Task: estimate the DFT-r2SCAN result for In$_6$GaAs$_2$Sb$_5$ (space group #8).
Answer: lattice constant a 7.816 Å, lattice constant b 4.513 Å and lattice constant c 25.91 Å

Task: estimate the DFT-PBEsol result for Pt substituting for Pd (site 2 of 3) in Ba2Pd4ZnAs3 (space group P-4m2) (1 in 16) (remark: doubtful: the cells may differ in a second way, such as a distortion that only some of them made, so their differences needn't come from the stated change).
Answer: density of states within about 0.4 eV of the Fermi level 0.474 states/eV per atom

Task: estimate the DFT-r2SCAN result for a ruthenium-for-iridium substitution (RuIr) in Ca$_4$Ir (space group #141) (1 in 6).
Answer: lattice constant a 9.037 Å, lattice constant c 8.243 Å, mean distance from the doped site to its 8 nearest neighbours 2.965 Å and change in volume per atom 0.156 %

Task: estimate the MACE-MPA-0 (machine-learned potential) result for a sulfur-for-arsenic substitution (SAs) (next to 2 B) in In$_2$GaBAs$_4$ (space group #25) (1 in 16).
Answer: substitution energy -0.93 eV

Task: estimate the DFT-r2SCAN result for a sodium-for-lithium substitution (NaLi) (site 1 of 2) in Li$_3$IrO$_4$ (space group #2) (1 in 18).
Answer: lattice constant a 3.074 Å, lattice constant b 5.052 Å, lattice constant c 5.053 Å, mean distance from the doped site to its 6 nearest neighbours 2.210 Å and change in volume per atom 2.092 %

Q: What does DFT-PBEsol give for a platinum-for-nickel substitution (PtNi) in La$_2$YNi (space group #99) (1 in 8)?
A: The density of states within about 0.4 eV of the Fermi level is 1.246 states/eV per atom.

Task: estimate the DFT-PBEsol result for a (010)-oriented surface of gallium (space group #63) (16.0 Å film).
Answer: density of states within about 0.2 eV of the Fermi level 0.382 states/eV per atom

Q: What does DFT-HSE06 give for potassium germyl (space group #11)?
A: The calculated band gap is 3.18 eV.

Q: What does PET-OMAD-S+D3(BJ) (machine-learned potential) give for Sr$_4$SeSI$_4$ (space group #12)?
A: The shear modulus (Hill average) is 12.54 GPa, the Young's modulus (Hill average) is 32.14 GPa, the highest zone-centre vibration of the computed cell is 205.6 cm⁻¹, the energy of mixing from Sr2SI2 and Sr2SeI2 in the P-3m1 structure is 1.859 meV/atom and the Poisson's ratio (Hill average) is 0.281.

Task: estimate the DFT-PBEsol result for a cobalt-for-copper substitution (CoCu) in 3R beta-CuCNS (space group #160) (25% Co).
Answer: net spin moment of the cell 2 μB and largest spin moment on one atom 1.516 μB

Q: What does DFT-HSE06 give for a (010)-oriented surface of CaPdGe (space group #14) (5.7 Å film)?
A: The density of states within about 0.2 eV of the Fermi level is 0.390 states/eV per atom.

Q: What does DFT-r2SCAN give for a neutral Au-on-In antisite (site 2 of 2) in Pd15AuIn4 (space group P4/mmm) (40-atom cell)?
A: The density of states within about 0.4 eV of the Fermi level is 0.820 states/eV per atom.